[r²SCAN+rVV10] CaLu2ZrSeS5 in Cm: calculated least direct gap = 2.06 eV